Calculated properties

Q: What does r2SCAN meta-GGA give for cubic antiperovskite Mg$_3$NAs?
A: The mean atomic volume is 14.8 A^3/atom.

Task: estimate the DFT (PBEsol) result for NbSi$_4$C$_5$ in #119 (remark: without LO-TO splitting).
Answer: ω$_{max}$(Γ) 851 cm^-1

Task: estimate the HISS result for Ti$_2$AlC in #166.
Answer: mean density of states in a window of roughly ±0.2 eV centred on E$_F$ 0.226 states/eV per atom and mean Fermi velocity ⟨v$_F$⟩ 6.127 10⁵ m/s

Q: What does DFT (PBEsol) give for GaGeIO$_6$ in #149 (remark: doubtful)?
A: The average high-frequency dielectric constant is 6.125 and the polarization-averaged long-wavelength refractive index is 2.475.

Task: estimate the r2SCAN meta-GGA result for Nb$_5$TiCN$_5$ in #156.
Answer: phonon-induced electrical resistivity parallel to the basal plane at 300 K 24.75 micro-ohm cm, c-axis ρ$_e$-ph at 300 K 225.5 micro-ohm cm, e-ph coupling constant 0.420 and electronic mean free path ℓ at 300 K 6.726 nm

Task: estimate the DFT (PBEsol) result for Ta$_3$W$_4$Ru in #25.
Answer: mean atomic volume 16.3 A^3/atom

Task: estimate the DFT (PBEsol) result for MgZnGe2P4 in I-4 (on the lattice of MgCdGe2P4) (remark: doubtful).
Answer: ε(0) 14.1

Task: estimate the vdW-DF-cx result for AgNiZn$_2$ in #123 (on the lattice of RhNiZn2).
Answer: mean density of states in a window of roughly ±0.2 eV centred on E$_F$ 0.407 states/eV per atom, mean Fermi velocity ⟨v$_F$⟩ 7.482 10⁵ m/s and largest atomic spin magnetic moment 0.000 μ_B

Q: What does PBEsol+D3(BJ) give for ordered AuIn$_{0.5}$Al$_{0.5}$SSe in #5?
A: The calculated min. direct gap is 1.726 eV.

Q: What does DFT (PBEsol) give for Sc$_2$H$_2$O$_2$SeS in #6?
A: The frequency of the lowest Γ-point optical mode (negative values denote imaginary frequencies) is 76.40 cm^-1, the average high-frequency dielectric constant is 5.538 and the polarization-averaged long-wavelength refractive index is 2.353.

Q: What does PET-OMat-S (machine-learned potential) give for TaHf$_2$W$_3$ in #123?
A: The C$_{44}$ is 47.92 GPa, the Poisson's ratio from the Hill-averaged bulk and shear moduli is 0.391, the longitudinal wave speed c$_L$ in a polycrystal is 3.769 km/s, the polycrystalline transverse sound velocity is 1.595 km/s and the Debye characteristic temperature from elastic data is 204.5 K.

Q: What does DFT (PBEsol) give for Nb4Ru3Mo2 in P-3m1?
A: The electron-phonon resistivity at 300 K is 61.1 micro-ohm cm.